DFT results

ZrWMo2S6Te2 [Cm, no. 8] by HSE06+D3(BJ) (remark: doubtful: it includes the strain energy of another functional's geometry) → E_f -0.91 eV/atom
SnTi4PN2 [P-6m2, no. 187] by HSE06 hybrid DFT (remark: doubtful: it includes the strain energy of another functional's geometry) → E_f -1.33 eV/atom
B2 RuV [Pm-3m, no. 221] by DFT (PBEsol) → E_f -0.22 eV/atom
Pt2YMg [Fm-3m, no. 225] by HSE06 hybrid DFT (remark: doubtful: it includes the strain energy of another functional's geometry) → E_f -1.12 eV/atom
In3Rh3Nb3LiNa2 [Imm2, no. 44] by HSE06 hybrid DFT → E_f -0.23 eV/atom
V4FeCo3Pt2Ni6 [C2] by MACE-MPA-0 (machine-learned potential) → E_f -0.17 eV/atom
Ga8N2As3PSb2 [C2, no. 5] by HSE06 hybrid DFT → E_f -0.30 eV/atom
Lu4C3 [I-43d, no. 220] by r²SCAN-L (remark: doubtful: it includes the strain energy of another functional's geometry) → E_f -0.50 eV/atom
Sc8ZrN6 [R-3] by OFR2 (remark: doubtful: it includes the strain energy of another functional's geometry) → E_f -1.75 eV/atom
Cu3AuIn8 [P422] by r²SCAN+SOC (remark: doubtful: it includes the strain energy of another functional's geometry) → E_f -0.08 eV/atom
ordered Hg0.4Mg0.6S0.2Te0.4Se0.4 [Pm, no. 6] by DFT-LDA (remark: doubtful: it includes the strain energy of another functional's geometry) → E_f -0.70 eV/atom
TiNb5C6 [C2/m, no. 12] by r2SCAN meta-GGA → E_f -0.77 eV/atom
BiInTe2 [R-3m, no. 166] by r2SCAN meta-GGA → E_f -0.29 eV/atom
Sn5GaMg4 [P4/mmm, no. 123] by WC (remark: doubtful: it includes the strain energy of another functional's geometry) → E_f -0.13 eV/atom
In2Au [Fm-3m, no. 225] by PET-OMat-S (machine-learned potential) → E_f -0.26 eV/atom; vs experiment: formation enthalpy -18 kcal/mol (298.15 K)
MgCdPt4Ga2 [Cmmm] by PET-MAD-S 1.6 (machine-learned potential) → E_f -0.62 eV/atom
Ir2Zn2B [P4/mbm] by HSE06 hybrid DFT (remark: doubtful: it includes the strain energy of another functional's geometry) → E_f -0.36 eV/atom
V3P [I-4, no. 82] by DFT (PBEsol) → E_f -0.72 eV/atom
Y2SiS [I41/amd, no. 141] by SevenNet-0 (machine-learned potential) → E_f -1.43 eV/atom
Ga2PdSr [R-3m, no. 166] by r2SCAN meta-GGA → E_f -0.63 eV/atom